First-principles data

r²SCAN+rVV10 gives the reaction [C6H5N]H* + MoO2(acac)2 → [C6H5N]MoO2(acac)* + Hacac (MoO2(acac)2 = bis(acetylacetonato)dioxomolybdenum) at a full inhibitor layer of aniline (bound by aniline → C6H6N* + ½ H2; 4.5 per nm²), less one molecule per cell, on TiN(100) (clean surface) (surface cell area 1.78 nm²) (remark: not checked against measurements; its electronic state is in doubt; the top may be a constrained point on the way into the layer) an apparent barrier (transition state vs. separated reactants) of -0.50 eV. transition-state theory on ωB97M-V//r²SCAN+rVV10 gives the reaction O-H* + HfCp(OMe)3 → O-Hf(C5H5)(OMe)2* + MeOH (HfCp(OMe)3 = (cyclopentadienyl)trimethoxohafnium) at a full inhibitor layer of aniline (bound by aniline + OH* → C6H6N* + H2O; 4.2 per nm²), less one molecule per cell, on amorphous HfO$_{2}$ with 6.7 OH/nm² (A = 1.19 nm², P = 10 Pa) (remark: not checked against measurements; from a constrained structure, not a true saddle; one patch of a glass that a learned potential made; the top may be a constrained point on the way into the layer; with estimated vibrations) an Arrhenius activation energy referenced to the adsorbed state at 250 °C of 0.67 eV, a decadic logarithm of the rate coefficient in s⁻¹ for reaction out of the adsorbed state at 250 °C of 5.6, a log10 of the reverse rate constant in s⁻¹ at 250 °C of 3.0 and a log10 of the reaction probability at 250 °C of -2.9. transition-state theory on rev-vdW-DF2//r²SCAN+rVV10 predicts that the reaction Ru(tmm)(CO)3 → Ru(tmm)(CO)2* + CO* (Ru(tmm)(CO)3 = tricarbonyl(trimethylenemethane)ruthenium) at a full inhibitor layer of benzenethiol (bound by PhSH → C6H5S* + ½ H2; 5.4 per nm²) on clean Cu(111) (A = 1.48 nm², P = 10 Pa) (remark: not checked against measurements; a surface atom is drawn up, over an unknown barrier; from a constrained structure, not a true saddle; with estimated vibrations) has a decadic logarithm of the rate coefficient in s⁻¹ for reaction out of the adsorbed state at 250 °C of -15.1 and a log10 of the reaction probability at 250 °C of -30.2. optB88-vdW//r²SCAN+rVV10 predicts that the reaction MoF6 → MoF5* + F* at a full inhibitor layer of aniline (bound by aniline → C6H6N* + ½ H2; 2.7 per nm²), less one molecule per cell, on clean W(110) (surface cell area 1.48 nm²) (remark: not checked against measurements; an unconfirmed saddle) has an apparent barrier (transition state vs. separated reactants) of -4.16 eV, an E$_{a}$ from the adsorbed state of 0.11 eV and an increase in TS energy caused by the inhibitor, relative to the uninhibited surface, each at its best site of -1.45 eV. HSE06-D3(BJ)//r²SCAN+rVV10 predicts that H2 adsorbed on a full inhibitor layer of butyltrihydroxysilane (bound by Si(nBu)(OH)3 → SiC4H11O3* + H*; 2.8 per nm²) on methylated a-SiO$_{2}$ representing SiOCH, with surface densities of 2.8 nm⁻² for Si-CH$_{3}$ and 1.4 nm⁻² for OH (surface cell area 1.45 nm²) (remark: r2SCAN+rVV10 missed its lab check on layers' densities and losses; one patch of a glass that a learned potential made; the slab may have a lower form) has an adsorption energy of the intact molecule, negative when bound of -0.11 eV. transition-state theory on rev-vdW-DF2//r²SCAN+rVV10 predicts that the reaction [C4H9S]* + Ru(tmm)(CO)3 → [C4H9S]Ru(tmm)(CO)2* + CO (Ru(tmm)(CO)3 = tricarbonyl(trimethylenemethane)ruthenium) at a full inhibitor layer of butanethiol (bound by BuSH + NH2* → C4H9S* + NH3; 3.4 per nm²), less one molecule per cell, on 2×1 reconstruction of Si(100) with one NH$_{2}$ and one H coadsorbed on each dimer and NH$_{2}$ at the same end of every dimer in a row (A = 1.18 nm², P = 10 Pa) (remark: not checked against measurements; an unconfirmed saddle; the separated products may be too high; with estimated vibrations) has a log10 of the net rate per site in s⁻¹ at 150 °C, ignoring competing reactions of -16.4, a log10 of the net rate per site in s⁻¹ at 250 °C, ignoring competing reactions of -13.3 and a log10 of the net rate per site in s⁻¹ at 350 °C, ignoring competing reactions of -11.1. transition-state theory on rev-vdW-DF2//r²SCAN+rVV10 gives the reaction Ru(tmm)(CO)3 → C7H5O3Ru* + H* (by C-H scission; Ru(tmm)(CO)3 = tricarbonyl(trimethylenemethane)ruthenium) at a full inhibitor layer of pinacolborane (bound by HBpin → BC6H12O2* + ½ H2; 2.5 per nm²) on clean Ru(0001) (A = 1.57 nm², P = 10 Pa) (remark: not checked against measurements; assumes that the H is carried off; from a constrained structure, not a true saddle; the inhibitors move aside, over an unknown barrier; the top may be a constrained point on the way into the layer; with estimated vibrations) a log10 of the net rate per site in s⁻¹ at 150 °C, ignoring competing reactions of -21.9, a log10 of the net rate per site in s⁻¹ at 250 °C, ignoring competing reactions of -18.0 and a log10 of the net rate per site in s⁻¹ at 350 °C, ignoring competing reactions of -15.4. transition-state theory on optB88-vdW//r²SCAN+rVV10 predicts that H2 adsorbed on a full inhibitor layer of pyridine (bound by pyridine → C5H4N* + ½ H2; 4.6 per nm²) on clean Mo(110) (surface cell area 1.54 nm²) (remark: r2SCAN+rVV10 missed its lab check on layers' densities and losses) has a log10 of the rate coefficient for molecular desorption in s⁻¹ at 150 °C of 12.6, a log10 of the rate coefficient for molecular desorption in s⁻¹ at 250 °C of 12.6, a log10 of the rate coefficient for molecular desorption in s⁻¹ at 350 °C of 12.6 and a log10 of the rate coefficient for molecular desorption in s⁻¹ at 450 °C of 12.6. transition-state theory on r²SCAN+rVV10 gives the reaction O-H* + Ru(dmpd)2 → O-Ru(dmpd)* + Hdmpd (Ru(dmpd)2 = bis(2,4-dimethylpentadienyl)ruthenium) on amorphous Al$_{2}$O$_{3}$ with 7.2 OH/nm² (A = 2.22 nm², P = 10 Pa) (remark: this method missed its lab check on sticking probabilities; a lower path may exist; one patch of a glass that a learned potential made; the saddle may be that of another motion; the slab has a lower form) an Arrhenius activation energy referenced to the adsorbed state at 250 °C of 1.26 eV, a log₁₀ of the Arrhenius prefactor for the surface reaction starting from the adsorbed state, in s⁻¹, at 250 °C of 11.9, a decadic logarithm of the rate coefficient in s⁻¹ for reaction out of the adsorbed state at 250 °C of -0.2, a log10 of the reverse rate constant in s⁻¹ at 250 °C of 8.1 and a log10 of the reaction probability at 250 °C of -8.0. rev-vdW-DF2//r²SCAN+rVV10 gives the reaction O-[C4H12NSi]* + MoO2Cl2 → O-MoO2Cl* + [C4H12NSi]Cl at a full inhibitor layer of bis(dimethylamino)dimethylsilane (bound by SiMe2(NMe2)2 + H* → SiC4H12N* + C2H7N; 2.0 per nm²), less one molecule per cell, on amorphous MoO3 with 4.1 OH per nm² (a model of molybdenum's native oxide) (1.46 nm² cell) (remark: not checked against measurements; one patch of a glass that a learned potential made) an apparent barrier (transition state vs. separated reactants) of 0.85 eV, an E$_{a}$ from the adsorbed state of 1.42 eV, a ΔE$_{rxn}$ (separated reactants → adsorbed products) of -0.01 eV and an overall energy change of reaction from isolated reactants to isolated products of 0.66 eV.